Calculated properties

1. In2SeS, free-standing 2D crystal, bilayer, parallel stacking, Se above a hollow site: HSE06@PBE (remark: doubtful) E_vac − E_CBM 4.63 eV
2. MoTe2, free-standing 2D crystal, bilayer, parallel stacking, Te over Te: optB86b-vdW E_vac − E_CBM 3.96 eV
3. NiClBr, free-standing 2D crystal, parallel bilayer, Cl-on-Ni stacking: DFT-LDA (remark: doubtful) E_vac − E_CBM 5.28 eV
4. GeSe, free-standing 2D crystal: r²SCAN (remark: doubtful) E_vac − E_CBM 3.70 eV
5. WSe2, free-standing 2D crystal, bilayer, one layer rotated by 180°, Se at the hollow site: PBE+D3(BJ) E_vac − E_CBM 3.60 eV
6. GeSSe, free-standing 2D crystal, 2L, θ = 180°, Se atop Se: HSE03 (remark: doubtful) E_vac − E_CBM 5.88 eV
7. SnS2, sheet, two layers, turned 180°, S over S: DFT-LDA E_vac − E_CBM 5.48 eV
8. BiSbTe3, sheet, two layers, turned 180°, Te over a deeper Te: PBEsol+D3(BJ) (remark: doubtful) E_vac − E_CBM 4.22 eV
9. PtSe2, sheet, two layers, parallel, Se over a deeper Se: HSE E_vac − E_CBM 4.57 eV
10. MoSSe, sheet, two layers, parallel, Se over a hollow: PBE+D3(BJ) (remark: doubtful) E_vac − E_CBM 4.84 eV
11. Bi2S3, free-standing 2D crystal, bilayer, parallel stacking, S over S: HSE06@PBE E_vac − E_CBM 5.09 eV
12. MoSTe, free-standing 2D crystal: PBE+D3(BJ) (remark: doubtful) E_vac − E_CBM 3.28 eV
13. Bi2SeTe2, free-standing 2D crystal: r²SCAN E_vac − E_CBM 4.37 eV
14. WTe2, free-standing 2D crystal, 2L, θ = 180°, Te atop W: rev-vdW-DF2 E_vac − E_CBM 3.85 eV
15. Ga2TeSe, free-standing 2D crystal, bilayer, one layer rotated by 180°, Se at the hollow site: PBE+D3 (remark: doubtful) E_vac − E_CBM 3.67 eV
16. InGaTe2, free-standing 2D crystal: DFT-LDA (remark: doubtful) E_vac − E_CBM 4.14 eV
17. ZrS2, free-standing 2D crystal, bilayer, parallel stacking, S over S: DFT-LDA E_vac − E_CBM 5.88 eV
18. SnSe2, free-standing 2D crystal, 2L, θ = 180°, Se atop Se: rev-vdW-DF2 E_vac − E_CBM 5.58 eV
19. CdCl2, free-standing 2D crystal, bilayer, parallel stacking, Cl over Cl: DFT-LDA E_vac − E_CBM 4.62 eV
20. PtSSe, free-standing 2D crystal: GGA-PBE (remark: doubtful) E_vac − E_CBM 4.81 eV
21. ZrSSe, free-standing 2D crystal: PBE+D3(BJ) E_vac − E_CBM 5.15 eV
22. ZrNBr, sheet, two layers, turned 180°, Br over N: HSE E_vac − E_CBM 4.31 eV
23. Bi2SSe2, free-standing 2D crystal, parallel bilayer, Se-on-Bi stacking: HSE06+D3(BJ) E_vac − E_CBM 4.92 eV
24. PbBr2, sheet: rev-vdW-DF2 E_vac − E_CBM 4.40 eV
25. InS, free-standing 2D crystal, bilayer, parallel stacking, S over S: PBEsol+D3 E_vac − E_CBM 4.91 eV
26. TiSe2, free-standing 2D crystal, 2L, θ = 180°, Se atop Se: GGA-PBE E_vac − E_CBM 5.62 eV
27. WSSe, sheet, two layers, turned 180°, S over W: PBE+D3(BJ) (remark: doubtful) E_vac − E_CBM 3.29 eV
28. InGaSSe, sheet, two layers, parallel, Se over Ga: HSE06@PBE (remark: doubtful) E_vac − E_CBM 4.43 eV
29. GeSb2Te4, free-standing 2D crystal, 2L, θ = 180°, Te atop Sb: TPSS (remark: doubtful) E_vac − E_CBM 4.14 eV
30. Sb2SeTe2, free-standing 2D crystal, 2L, θ = 180°, Se atop Te: HSE06@PBE (remark: doubtful) E_vac − E_CBM 3.81 eV
31. InGaS2, free-standing 2D crystal, 2L, θ = 180°, S atop S: HSE (remark: doubtful) E_vac − E_CBM 4.36 eV
32. In2S3, free-standing 2D crystal, 2L, θ = 180°, S atop S: HSEsol E_vac − E_CBM 5.82 eV